{"compound": "Al5Ir", "space_group": "Pmmm", "system": "under biaxial strain of +0.8% in the (010) plane", "method": "hybrid DFT (HSE06)", "lowest zone-centre optic mode frequency (negative when imaginary) [1/cm]": 108.5}